Computed values

- alpha-alumina, (C$_\text{Al}$–Zr$_\text{Al}$) defect complex: HSE (remark: C_Al–Zr_Al(-2) has rearranged away from the named sites; the host may rearrange around C_Al–Zr_Al(-2)) metastable transition level above valence band (-1/-2) 5.37 eV, metastable transition level below conduction band (-1/-2) 2.74 eV
- LaPt$_2$Zn$_3$(10-11) slab (P6/mmm, No. 191), outermost layer Pt, subsurface LaZn$_2$: r²SCAN work function 3.80 eV
- Rh5B4 (P63/mmc), (10-11) surface, ending in Rh over Rh (out of RhB), B, B, B (out of RhB), Rh, B and Rh: r²SCAN surface energy 2.60 J/m2
- Ba$_3$(VO)$_2$(PO$_4$)$_4$ (P-1, No. 2), point defect F$_\text{O}$, Wyckoff position 2i (0.27, 0.69, 0.98): r2SCAN with HSE06 band edges (remark: further charges may be stable) zero phonon line (hole capture at charge 0) 2.22 eV, relaxation energy (hole capture at charge 0) 0.80 eV, mean phonon energy (hole capture at charge 0) 100 meV, lower bound on the Huang Rhys factor (hole capture at charge 0) 8.0, classical barrier to nonradiative capture (hole capture at charge 0) 0.63 eV, emission peak if radiative (hole capture at charge 0) 1.42 eV
- K$_2$FeP$_2$O$_7$(101) slab (P-42$_1$m, No. 113), outermost layer a half-occupied layer of O, subsurface K, a half-occupied layer of O and PO, from the bulk band edges: r2SCAN+U ionization energy 4.87 eV
- orthorhombic yttrium fluoride (Pnma, No. 62), point defect Li$_\text{i}$: HSE (remark: further charges may be stable) emission width at 300 K (hole capture at charge 0) 0.75 eV
- ZnInAlO4 (Cmcm), Li on Zn's site: r2SCAN with HSE06 band edges (remark: further charges may be stable) zero phonon line (electron capture at charge 0) 2.03 eV, relaxation energy (electron capture at charge 0) 1.13 eV, mean phonon energy (electron capture at charge 0) 59 meV, lower bound on the Huang Rhys factor (electron capture at charge 0) 19.1, classical barrier to nonradiative capture (electron capture at charge 0) 0.18 eV, emission peak if radiative (electron capture at charge 0) 0.89 eV
- NiTeF$_2$(30-1) slab (P2/c, No. 13), outermost layer F, subsurface NiTe: r2SCAN+rVV10 outer atoms move out from slab middle (F) 0.01 Å
- Ni$_3$Ge$_{0.5}$Fe$_{0.5}$ (Pm-3m, No. 221), random mixed crystal: r²SCAN mean nearest neighbour distances (Ni–Ge) 2.50 Å, mean nearest neighbour distances (Ni–Fe) 2.49 Å
- Ta3Sn (Pm-3n), (110) surface, ending in half a plane of Sn over Ta: r²SCAN work function 4.46 eV
- Ga$_5$As$_3$S$_3$ (Pmm2, No. 25), point defect Mg$_\text{Ga}$, on the 2g position, fractional coordinates 0, 0.35, 0.03: DD-RSH-CAM (remark: further charges may be stable) transition level above valence band (0/-1) 0.40 eV, transition level below conduction band (0/-1) 1.58 eV
- Ca$_2$Ni$_4$ZnP$_3$(100) slab (P-4m2, No. 115), outermost layer CaNi$_2$ZnP, subsurface CaNi$_2$P$_2$: r²SCAN work function 4.13 eV